amorphous In-Ga-Zn oxide (In:Ga:Zn = 1:3:6), H atom (neighbours Zn at 1.69 Å (which has 4 O), Ga at 1.74 Å (4 O); nearest O at 2.45 and 2.46 Å) at interstitial H (charge -1; as H on metal; nearest metals Zn at 1.7 Å, Ga at 1.7 Å, Zn at 2.5 Å, Zn at 2.9 Å and Zn at 3.1 Å) by DFT (r2SCAN) (remark: such values missed their lab check, which had only other elements; a learned potential made the glass; usually not the lowest form at this charge; the sign means little, as η is near 1) => electric quadrupole coupling constant C_Q of the ²H nucleus -0.043 MHz, ηQ 0.94
indium gallium oxide (amorphous, 1 In per 2 Ga), H atom (neighbours Ga at 1.54 Å (which has 3 O); nearest O at 2.57 and 2.57 Å) at an O vacancy holding one H (charge -1; as H on metal; the missing O was bonded to 3 Ga; nearest metals Ga at 1.9 Å, Ga at 2.2 Å, Ga at 2.5 Å, Ga at 2.5 Å and Ga at 2.9 Å) by DFT (r2SCAN) (remark: such values missed their lab check, which had only other elements; a learned potential made the glass; metals trap two of the electrons, and in HSE06 such forms are almost never as stable as charge +1; includes a lasting rearrangement of the glass) => electric quadrupole coupling constant C_Q of the ²H nucleus 0.085 MHz, ηQ 0.06
indium gallium oxide (amorphous, 3 In per 1 Ga), H atom (neighbours In at 1.85 Å (which has 4 O), In at 2.27 Å (5 O), In at 2.28 Å (5 O); nearest O at 2.65 and 2.78 Å) at an O vacancy holding one H (charge +1; as H on metal; the missing O was bonded to 4 In; nearest metals In at 1.9 Å, In at 2.3 Å, In at 2.6 Å, In at 2.8 Å and In at 3.3 Å) by DFT (r2SCAN) (remark: such values missed their lab check, which had only other elements; a learned potential made the glass) => electric quadrupole coupling constant C_Q of the ²H nucleus 0.034 MHz, ηQ 0.32
amorphous oxide with a metal composition of In:Ga:Zn = 1:2:1, H atom (of a hydroxyl; nearest O at 0.985 and 1.80 Å; its O has Ga at 1.93 Å (which has 4 O), Zn at 1.98 Å (4 O), In at 2.43 Å (6 O)) at an O vacancy holding two H (charge +2; as one H on metal and a hydroxyl; the missing O was bonded to 2 Ga and 1 Zn; nearest metals Ga at 1.6 Å, Zn at 2.7 Å, Ga at 2.8 Å, Ga at 2.8 Å and Ga at 3.1 Å) by HSE06 on r2SCAN geometries (remark: such values missed their lab check, which had only other elements; a learned potential made the glass) => electric quadrupole coupling constant C_Q of the ²H nucleus 0.235 MHz, ηQ 0.04
indium zinc oxide (amorphous, 1 In per 1 Zn), H atom (of a hydroxyl; nearest O at 0.990 and 1.70 Å; its O has Zn at 2.13 Å (which has 4 O), In at 2.24 Å (6 O), In at 2.40 Å (5 O)) at interstitial H (charge +1; as a hydroxyl; nearest metals Zn at 2.2 Å, In at 2.6 Å, In at 2.7 Å, In at 2.7 Å and In at 2.9 Å) by HSE06 on r2SCAN geometries (remark: such values missed their lab check, which had only other elements; a learned potential made the glass) => electric quadrupole coupling constant C_Q of the ²H nucleus 0.218 MHz, ηQ 0.07
amorphous oxide with a metal composition of In:Ga:Zn = 1:1:2, H atom (neighbours Ga at 1.61 Å (which has 3 O), Zn at 1.87 Å (3 O); nearest O at 2.77 and 2.78 Å) at an O vacancy holding two H (charge 0; as two H on metals; the missing O was bonded to 1 Ga and 2 Zn; nearest metals Ga at 1.9 Å, Zn at 1.9 Å, Zn at 2.1 Å, Zn at 3.1 Å and Ga at 3.3 Å) by HSE06 on r2SCAN geometries (remark: such values missed their lab check, which had only other elements; a learned potential made the glass) => electric quadrupole coupling constant C_Q of the ²H nucleus 0.077 MHz, ηQ 0.15
amorphous In-Ga-Zn oxide (In:Ga:Zn = 3:1:2), H atom (of a hydroxyl; nearest O at 0.973 and 2.02 Å; its O has Ga at 1.83 Å (which has 4 O), In at 2.19 Å (6 O)) at interstitial H (charge -1; as a hydroxyl; nearest metals Ga at 2.3 Å, In at 2.6 Å, In at 2.8 Å, In at 2.8 Å and Ga at 3.0 Å) by DFT (r2SCAN) (remark: such values missed their lab check, which had only other elements; a learned potential made the glass; it may ionize in a larger cell; metals trap two of the electrons, and in HSE06 such forms are almost never as stable as charge +1) => electric quadrupole coupling constant C_Q of the ²H nucleus 0.263 MHz, ηQ 0.06
indium zinc oxide (amorphous, 1 In per 2 Zn), H atom (neighbours Zn at 1.63 Å (which has 3 O), Zn at 1.72 Å (3 O); nearest O at 2.74 and 2.86 Å) at an O vacancy holding one H (charge +1; as H on metal; the missing O was bonded to 1 In and 3 Zn; nearest metals Zn at 1.9 Å, Zn at 1.9 Å, In at 2.4 Å, Zn at 2.8 Å and In at 3.0 Å) by LAK on r2SCAN geometries (remark: such values missed their lab check, which had only other elements; a learned potential made the glass; includes a lasting rearrangement of the glass; the sign means little, as η is near 1) => electric quadrupole coupling constant C_Q of the ²H nucleus -0.048 MHz, ηQ 0.92
indium zinc oxide (amorphous, 5 In per 1 Zn), H atom (neighbours In at 1.81 Å (which has 4 O), In at 2.09 Å (5 O); nearest O at 2.42 and 2.65 Å) at an O vacancy holding two H (charge +2; as one H on metal and a hydroxyl; the missing O was bonded to 3 In; nearest metals In at 1.9 Å, In at 2.2 Å, In at 2.7 Å, In at 3.1 Å and In at 3.3 Å) by DFT (r2SCAN) (remark: such values missed their lab check, which had only other elements; a learned potential made the glass) => electric quadrupole coupling constant C_Q of the ²H nucleus 0.049 MHz, ηQ 0.26
amorphous oxide with a metal composition of In:Ga:Zn = 1:4:1, H atom (of a hydroxyl; nearest O at 0.993 and 1.61 Å; its O has Ga at 1.84 Å (which has 5 O), Zn at 1.93 Å (4 O)) at interstitial H (charge +1; as a hydroxyl; nearest metals Zn at 2.5 Å, Ga at 2.5 Å, Ga at 2.6 Å, Zn at 2.6 Å and Ga at 2.7 Å) by LAK on r2SCAN geometries (remark: such values missed their lab check, which had only other elements; a learned potential made the glass) => electric quadrupole coupling constant C_Q of the ²H nucleus 0.197 MHz, ηQ 0.10
gallium zinc oxide (amorphous, 1 Ga per 2 Zn), H atom (of a hydroxyl; nearest O at 1.033 and 1.46 Å; its O has Ga at 1.99 Å (which has 3 O), Zn at 2.01 Å (4 O), Zn at 2.08 Å (4 O)) at interstitial H (charge -1; as a hydroxyl; nearest metals Ga at 2.4 Å, Zn at 2.5 Å, Zn at 2.5 Å, Zn at 2.7 Å and Zn at 2.7 Å) by HSE06 on r2SCAN geometries (remark: such values missed their lab check, which had only other elements; a learned potential made the glass; metals trap two of the electrons, and in HSE06 such forms are almost never as stable as charge +1; includes a lasting rearrangement of the glass) => electric quadrupole coupling constant C_Q of the ²H nucleus 0.129 MHz, ηQ 0.09
gallium zinc oxide (amorphous, 5 Ga per 1 Zn), H atom (neighbours Ga at 1.55 Å (which has 3 O); nearest O at 2.47 and 2.66 Å) at an O vacancy holding one H (charge +1; as H on metal; the missing O was bonded to 3 Ga; nearest metals Ga at 1.8 Å, Ga at 2.1 Å, Ga at 2.9 Å, Ga at 3.1 Å and Ga at 3.7 Å) by HSE06 on r2SCAN geometries (remark: such values missed their lab check, which had only other elements; a learned potential made the glass; includes a lasting rearrangement of the glass) => electric quadrupole coupling constant C_Q of the ²H nucleus 0.076 MHz, ηQ 0.07